Calculated properties

* DyPbSrSbO$_6$ (space group F$\bar{4}$3m, no. 216), in the SrBaDySbO$_6$ lattice: PBE calculated bandgap 0.00 eV
* YB$_3$O$_6$ (space group Ibam, no. 72), under biaxial strain of +2.4% in the (100) plane: PET-OMat-S (machine-learned potential) volume 10.3 Å³/atom
* Sc$_2$PbB$_2$O$_7$ (space group R32, no. 155), under uniaxial strain of +2% in the [0001] direction, other dimensions fixed: r²SCAN calculated bandgap 4.53 eV
* AcH$_2$ (space group Fm$\bar{3}$m, no. 225), under uniaxial strain of -1.5% in the [111] direction: r²SCAN+rVV10 volume 16.9 Å³/atom
* MoSSe, two-dimensional crystal: PBE in-plane ⟨Y$_{2D}$⟩ 101.4 N/m
* TiOHCl (space group Pmm2): PBEsol distance from H to its farthest first-shell neighbor 0.995 Å
* alpha-Ti (space group P63/mmc), +5.4% shear strain between [0001] and [1-100]: revPBE mean density of states in a window of roughly ±0.2 eV centred on E$_F$ 1.137 states/eV per atom, average Fermi velocity 2.604 10⁵ m/s, E$_{strain}$ 7.622 meV atom⁻¹, shearing stress (τ) 2.388 GPa
* PtPd4 (space group R-3m), +2% uniaxial strain along [0001], other dimensions held: PBEsol mean density of states in a window of roughly ±0.2 eV centred on E$_F$ 2.031 states/eV per atom, E$_{strain}$ 5.575 meV atom⁻¹, uniaxial stress (+ tensile, − compressive) 5.866 GPa
* Cd$_6$SeS$_2$Te$_3$ (space group P31m, no. 157): PBE volume 31.3 Å³/atom
* Ti3O (space group P312), +2% biaxial strain in the (0001) plane: GFN1-xTB (tight binding) calculated bandgap 0.00 eV
* InAlN2 (space group P3m1), +1.5% uniaxial strain along [1-100]: PET-OMat-S (machine-learned potential) E$_{strain}$ 1.964 meV atom⁻¹, uniaxial stress (+ tensile, − compressive) 3.167 GPa
* MnCoSb (space group I$\bar{4}$m2, no. 119): SCAN (remark: not the ground state) mean density of states in a window of roughly ±0.4 eV centred on E$_F$ 0.658 states/eV per atom, largest atomic spin magnetic moment 3.737 μ_B